{"compound": "Ga2Se3TeZn", "space_group": "#5", "method": "HSE06 hybrid DFT", "average bond length from Zn to its 4 closest atoms [Å]": 2.533}
{"compound": "Cd5Mg4Se8Te2Zn", "space_group": "#8", "method": "GGA-PBEsol", "average bond length from Zn to its 4 closest atoms [Å]": 2.499, "average bond length from Cd to its 4 closest atoms [Å]": 2.642}
{"compound": "As8CdGe2Pb2Zn3", "space_group": "#5", "method": "r2SCAN meta-GGA", "average bond length from Zn to its 4 closest atoms [Å]": 2.460, "average bond length from Cd to its 4 closest atoms [Å]": 2.606}
{"compound": "BCuHgSe4Zn", "space_group": "#5", "method": "r2SCAN meta-GGA", "average bond length from Zn to its 4 closest atoms [Å]": 2.459}
{"compound": "S4WZn", "space_group": "#15", "method": "r2SCAN+rVV10", "average bond length from Zn to its 4 closest atoms [Å]": 2.348}
{"compound": "Au6Ba3Cd2Mg3Zn", "space_group": "#5", "method": "r2SCAN meta-GGA", "average bond length from Zn to its 4 closest atoms [Å]": 2.764, "average bond length from Cd to its 4 closest atoms [Å]": 2.818}
{"compound": "BeCu4Ge2Se6Te2Zn", "space_group": "#6", "method": "r2SCAN meta-GGA", "average bond length from Zn to its 4 closest atoms [Å]": 2.503, "average bond length from Be to its 4 closest atoms [Å]": 2.354}
{"compound": "Cd6MgS8Zn", "space_group": "#6", "method": "GGA-PBEsol", "average bond length from Zn to its 4 closest atoms [Å]": 2.379, "average bond length from Mg to its 4 closest atoms [Å]": 2.475}
{"compound": "Cd2ZnS3", "space_group": "Cc", "method": "HSE06 hybrid DFT", "average bond length from Zn to its 4 closest atoms [Å]": 2.363}
{"compound": "Mg4SeTe7Zn4", "space_group": "#25", "method": "HSE06 hybrid DFT", "average bond length from Zn to its 4 closest atoms [Å]": 2.659}
{"compound": "CdMg2S4Zn", "space_group": "#8", "method": "GGA-PBEsol", "average bond length from Zn to its 4 closest atoms [Å]": 2.353, "average bond length from Cd to its 4 closest atoms [Å]": 2.508}
{"compound": "CuGa2In2O8Zn", "space_group": "#6", "method": "r2SCAN meta-GGA", "average bond length from Zn to its 4 closest atoms [Å]": 1.965, "average bond length from Cu to its 4 closest atoms [Å]": 2.002}
{"compound": "Be3HgMgTe6Zn", "space_group": "#8", "method": "HSE06 hybrid DFT", "average bond length from Zn to its 4 closest atoms [Å]": 2.630, "average bond length from Mg to its 4 closest atoms [Å]": 2.729}
{"compound": "Hg2Mg7Se2Te8Zn", "space_group": "#8", "method": "GGA-PBEsol", "average bond length from Zn to its 4 closest atoms [Å]": 2.620, "average bond length from Mg to its 4 closest atoms [Å]": 2.744}
{"compound": "CdTe6Zn5", "space_group": "#8", "method": "r2SCAN meta-GGA", "average bond length from Zn to its 4 closest atoms [Å]": 2.657}
{"compound": "Cd2Te3Zn", "space_group": "#9", "method": "HSE06 hybrid DFT", "average bond length from Zn to its 4 closest atoms [Å]": 2.672}